DFT results

* wurtz-stannite copper zinc silicon sulfide, +0.75% axial strain in the [001] direction: DD-r2SCANH energy at which optical absorption first reaches 10 per micrometre 4.051 eV, reflectivity at 589 nm 19.52 %, index of refraction n for 589 nm light 2.583, extinction coefficient k at 589 nm 0.000, index of refraction n for 193 nm light 2.749, extinction coefficient k at 193 nm 1.165
* YbI2 (space group Pnnm), +3.6% shear strain between [001] and [100]: HSE06 hybrid DFT energy at which optical absorption first reaches 10 per micrometre 5.539 eV, reflectivity at 589 nm 10.41 %, index of refraction n for 589 nm light 1.953, extinction coefficient k at 589 nm 0.000, index of refraction n for 193 nm light 2.709, extinction coefficient k at 193 nm 1.064
* orthorhombic CrS₂ (chromium disulfide) (space group Fmm2): r2SCAN-L energy at which optical absorption first reaches 10 per micrometre 1.106 eV, reflectivity at 589 nm 48.42 %, index of refraction n for 589 nm light 4.343, extinction coefficient k at 589 nm 2.265, index of refraction n for 193 nm light 1.114, extinction coefficient k at 193 nm 1.535
* tetragonal ordered Sr₀.₅Ca₀.₅SnO₃ (space group P4/mmm): evGW0@r2SCAN energy at which optical absorption first reaches 10 per micrometre 5.881 eV, reflectivity at 589 nm 8.823 %, index of refraction n for 589 nm light 1.845, extinction coefficient k at 589 nm 0.000, index of refraction n for 193 nm light 2.120, extinction coefficient k at 193 nm 0.186
* chalcopyrite magnesium germanium phosphide, +3% biaxial strain in (001), no Poisson relaxation: r2SCAN meta-GGA energy at which optical absorption first reaches 10 per micrometre 2.321 eV, reflectivity at 589 nm 33.64 %, index of refraction n for 589 nm light 3.760, extinction coefficient k at 589 nm 0.087, index of refraction n for 193 nm light 1.594, extinction coefficient k at 193 nm 2.415
* orthorhombic F₈TlV (space group Amm2), constrained to the TlNbF₈ lattice: GW (G0W0@r2SCAN) energy at which optical absorption first reaches 10 per micrometre 5.666 eV, reflectivity at 589 nm 6.732 %, index of refraction n for 589 nm light 1.701, extinction coefficient k at 589 nm 0.000, index of refraction n for 193 nm light 2.355, extinction coefficient k at 193 nm 0.856
* tetragonal Al₂SSe₂ (space group I4₁md), external pressure of 2 GPa: r2SCAN meta-GGA energy at which optical absorption first reaches 10 per micrometre 4.578 eV, reflectivity at 589 nm 15.91 %, index of refraction n for 589 nm light 2.327, extinction coefficient k at 589 nm 0.000, index of refraction n for 193 nm light 2.855, extinction coefficient k at 193 nm 2.031
* CBr4 (space group I-42m): HSE06+D3 energy at which optical absorption first reaches 10 per micrometre 5.439 eV, reflectivity at 589 nm 7.619 %, index of refraction n for 589 nm light 1.762, extinction coefficient k at 589 nm 0.000, index of refraction n for 193 nm light 2.362, extinction coefficient k at 193 nm 0.339; vs lab value: CBr4 (monoclinic, C2/c): refractive index 1.713 (at 589 nm, middle principal value)
* monoclinic Mg₃Nb₂O₈ (space group C2/m): r2SCAN meta-GGA energy at which optical absorption first reaches 10 per micrometre 5.294 eV, reflectivity at 589 nm 11.45 %, index of refraction n for 589 nm light 2.023, extinction coefficient k at 589 nm 0.000, index of refraction n for 193 nm light 2.205, extinction coefficient k at 193 nm 0.988
* trigonal Y₂Se₃ (yttrium(III) selenide) (space group P-3m1): HSE06 hybrid DFT energy at which optical absorption first reaches 10 per micrometre 2.754 eV, reflectivity at 589 nm 27.97 %, index of refraction n for 589 nm light 3.245, extinction coefficient k at 589 nm 0.000, index of refraction n for 193 nm light 2.058, extinction coefficient k at 193 nm 2.212
* Al2SSeTe (space group P1), P1 order with 52% unlike pairs: HSE06 hybrid DFT energy at which optical absorption first reaches 10 per micrometre 3.976 eV, reflectivity at 589 nm 18.47 %, index of refraction n for 589 nm light 2.508, extinction coefficient k at 589 nm 0.000, index of refraction n for 193 nm light 2.460, extinction coefficient k at 193 nm 1.960
* cubic Li₉NS₃ (space group Pm-3m): DFT (PBEsol) energy at which optical absorption first reaches 10 per micrometre 3.942 eV, reflectivity at 589 nm 16.35 %, index of refraction n for 589 nm light 2.358, extinction coefficient k at 589 nm 0.000, index of refraction n for 193 nm light 2.233, extinction coefficient k at 193 nm 1.764
* tetragonal CuGa₂PSe₂ (space group I-4m2): HSE06 hybrid DFT energy at which optical absorption first reaches 10 per micrometre 2.466 eV, reflectivity at 589 nm 27.32 %, index of refraction n for 589 nm light 3.173, extinction coefficient k at 589 nm 0.223, index of refraction n for 193 nm light 2.696, extinction coefficient k at 193 nm 2.290
* orthorhombic BiCa₂CdP (space group Cmc2₁): r2SCAN meta-GGA energy at which optical absorption first reaches 10 per micrometre 1.994 eV, reflectivity at 589 nm 38.57 %, index of refraction n for 589 nm light 4.194, extinction coefficient k at 589 nm 0.575, index of refraction n for 193 nm light 1.085, extinction coefficient k at 193 nm 1.874
* rhombohedral F₃H₆O₃V (space group R3m): HSE06 hybrid DFT energy at which optical absorption first reaches 10 per micrometre 7.307 eV, reflectivity at 589 nm 3.555 %, index of refraction n for 589 nm light 1.465, extinction coefficient k at 589 nm 0.000, index of refraction n for 193 nm light 1.521, extinction coefficient k at 193 nm 0.036
* monoclinic Cl₆GaSc (space group C2): DD-r2SCANH energy at which optical absorption first reaches 10 per micrometre 6.456 eV, reflectivity at 589 nm 7.928 %, index of refraction n for 589 nm light 1.784, extinction coefficient k at 589 nm 0.000, index of refraction n for 193 nm light 2.382, extinction coefficient k at 193 nm 0.100
* γ-GeTe (space group Pnma), at 2 GPa: DFT-LDA energy at which optical absorption first reaches 10 per micrometre 0.492 eV, reflectivity at 589 nm 81.02 %, extinction coefficient k at 589 nm 6.592, index of refraction n for 193 nm light 1.709, extinction coefficient k at 193 nm 2.185; vs lab value: GeTe (R3m) at ambient pressure: refractive index 6 (polycrystal, 298 K, zero-frequency limit, electronic part only)
* tetragonal ZnTa₂O₆ (zinc tantalate) (space group P4₂/mnm), under biaxial strain of +0.5% in the (100) plane: r2SCAN meta-GGA energy at which optical absorption first reaches 10 per micrometre 3.943 eV, reflectivity at 589 nm 16.58 %, index of refraction n for 589 nm light 2.374, extinction coefficient k at 589 nm 0.000, index of refraction n for 193 nm light 1.855, extinction coefficient k at 193 nm 1.415
* Sn2Pt2S3Se5 (space group Pm), on the lattice of Ti2Pt2S3Se5: r2SCAN+rVV10 energy at which optical absorption first reaches 10 per micrometre 1.704 eV, reflectivity at 589 nm 48.31 %, index of refraction n for 589 nm light 4.705, extinction coefficient k at 589 nm 1.966, index of refraction n for 193 nm light 2.358, extinction coefficient k at 193 nm 2.124
* ZnSb2SeSCl2 (space group Cm): r2SCAN meta-GGA energy at which optical absorption first reaches 10 per micrometre 2.354 eV, reflectivity at 589 nm 28.85 %, index of refraction n for 589 nm light 3.316, extinction coefficient k at 589 nm 0.113, index of refraction n for 193 nm light 1.475, extinction coefficient k at 193 nm 1.766
* trigonal HfPtS₈Sn₂ (space group P3m1), under biaxial strain of +2.4% in the (0001) plane: rev-vdW-DF2 energy at which optical absorption first reaches 10 per micrometre 1.642 eV, reflectivity at 589 nm 37.24 %, index of refraction n for 589 nm light 3.803, extinction coefficient k at 589 nm 1.082, index of refraction n for 193 nm light 2.351, extinction coefficient k at 193 nm 2.150
* monoclinic As₄S₃Se₂ (space group C2/c), -2.4% axial strain in the [100] direction: revPBE0 energy at which optical absorption first reaches 10 per micrometre 2.799 eV, reflectivity at 589 nm 27.17 %, index of refraction n for 589 nm light 3.178, index of refraction n for 193 nm light 2.259, extinction coefficient k at 193 nm 1.804
* monoclinic AgAsK₂S₃Se (space group Cm): HSE06 hybrid DFT energy at which optical absorption first reaches 10 per micrometre 2.456 eV, reflectivity at 589 nm 21.30 %, index of refraction n for 589 nm light 2.714, extinction coefficient k at 589 nm 0.009, index of refraction n for 193 nm light 2.239, extinction coefficient k at 193 nm 1.107
* MgTiF6 (space group P-31c): DFT (PBEsol) energy at which optical absorption first reaches 10 per micrometre 4.925 eV, reflectivity at 589 nm 5.840 %, index of refraction n for 589 nm light 1.637, extinction coefficient k at 589 nm 0.000, index of refraction n for 193 nm light 1.146, extinction coefficient k at 193 nm 0.212